Calculated properties

Task: estimate the r2SCAN+rVV10//rev-vdW-DF2 result for the dissociation of adsorbed C2 into 2 C adatoms on Al/Co-terminated CoAl(110) (remark: not checked against measurements; the program warned about an electronic state; the slab's lower magnetic state isn't used).
Answer: reaction energy at infinite separation of the adsorbed species -0.77 eV

Q: What does r2SCAN give for O vacancy in the vicinity of the a-In2O3/a-HfO2 interface (5.4 Å into the amorphous HfO2 from interface 1, at a site bonded to 2 Hf, Fermi level at the VBM of amorphous In2O3, against O2 molecules) (remark: one site in one model; not checked against measurements)?
A: The formation energy (q = +1) is 4.02 eV and the formation energy (q = 0) is 6.31 eV.

Task: estimate the r2SCAN result for substitutional Bi on the As site at the As-core 90° Shockley partial in cubic gallium arsenide (GaAs) (F-43m, no. 216) (Burgers vector 1/6⟨112⟩, line along ⟨110⟩, glide plane (111), core structure: glide set, with the double-period reconstruction, one defect per 16.0 Å of line).
Answer: shortest interatomic distance from Bi in the bulk crystal (charge state 0) 2.64 Å, Löwdin partial charge of Bi in the bulk for the 0 charge state 0.20 e and bulk defect relaxation volume (q = 0) 15.7 Å³

Task: estimate the RPBE-D3//r2SCAN+rVV10 result for MoCl5 adsorbed on GaN(0001), with OH on three in four of the top Ga atoms and H2O on the rest (coverage 0.95 per nm², intact) (remark: not checked against measurements; the slab has an unscreened polarization field; the surface is metastable, as it has a lower form; at best metastable, as a reacted form is lower in r2SCAN+rVV10; a bond of the surface opens).
Answer: adsorption energy, defined as E(adsorbate/surface) − E(surface) − E(free adsorbate) -1.28 eV

Task: estimate the r2SCAN result for a nearest-neighbor C_{O}–F_{O} pair in cubic indium oxide (charge -1, C1 symmetry, atom: the defect's F, with 4 In and 2 O as neighbours).
Answer: largest wavenumber from the one-atom partial Hessian (rest of the lattice frozen) 376 cm^-1, middle principal Einstein frequency of the atom with the rest of the lattice held fixed 289 cm^-1 and Einstein wavenumber along the softest principal axis (all other atoms fixed) 211 cm^-1

Task: estimate the r2SCAN result for a Ga atom (bonded to 4 O; 3.00 Å from the defect) at an O vacancy (charge +2; the missing O was bonded to 1 Ga and 2 Zn; nearest metals Zn at 2.3 Å, Zn at 2.4 Å, Ga at 2.5 Å, Zn at 2.9 Å and Ga at 3.0 Å) in amorphous oxide with a metal composition of In:Ga:Zn = 1:3:6 (remark: not checked against measurements; a learned potential made the glass; without the cell's charged background, about 0.2 eV higher per unit of positive charge; with the core hole its sign may differ).
Answer: Ga 1s XPS binding energy shift (initial-state approximation) referenced to the mean of all Ga sites in the defect-free film -0.01 eV and change in the atom's initial-state Ga 1s binding energy on introducing the defect 0.04 eV

Task: estimate the HISS result for a Ga dangling bond (backed by three As) with Mg in place of the Ga near the interface of Al2O3 on In0.5Ga0.5As(110) (0.8 Å into the In0.5Ga0.5As from interface 2, the lower (110) face of In0.5Ga0.5As against Al2O3) (remark: one site in one model; a hybrid's energy for a metal is a doubtful reference; not checked against measurements).
Answer: passivation reaction energy (negative if exothermic) exchanging atoms with hcp Mg and α-Ga (Fermi level at mid-gap of In0.5Ga0.5As) -0.38 eV

Q: What does r2SCAN give for a free-standing [100] nanowire (d = 0.83 nm) of tetragonal ditantalum silicide (Ta2Si) (I4/mcm, no. 140) (21 atoms per repeat, as Ta14Si7) (remark: magnetic here, unlike the bulk, perhaps spuriously; functionals differ widely on its moments; another spin state competes; another spin state is nearly tied, and may conduct very differently)?
A: The highest atom-resolved magnetic moment is 0.17 μB, the minimum atomic magnetic moment m_min (negative when opposite to the largest moment) is -0.17 μB and the summed site magnetic moments Σm_i per 21-atom cell is 0.00 μB.